Simulation summary

orthorhombic yttrium borate(100) surface [Cmcm, orthorhombic], terminated by O over B, from the bulk band edges by HSE06 hybrid DFT => E_vac − E_CBM 0.17 eV
θ-Al2O3 [C2/m], N on O's site next to Si on Al's site by r2SCAN meta-GGA => lowest total energy found for defects 3.28 Å apart minus that of the nearest pair in the 0 charge state 0.81 eV, lowest total energy found for defects 3.42 Å apart minus that of the nearest pair in the 0 charge state 0.85 eV, lowest total energy found for defects 4.1 Å apart minus that of the nearest pair in the 0 charge state 0.80 eV, lowest total energy found for defects 4.21 Å apart minus that of the nearest pair in the 0 charge state 0.77 eV, lowest total energy found for defects 4.23 Å apart minus that of the nearest pair in the 0 charge state 0.88 eV, lowest total energy found for defects 4.39 Å apart minus that of the nearest pair in the 0 charge state 0.86 eV